GaB3N3P in R3m, #160 by PBEsol => bulk modulus K 226 GPa
ZnNiCoMn in F-43m, #216 by r2SCAN+rVV10 => E_form -0.18 eV per atom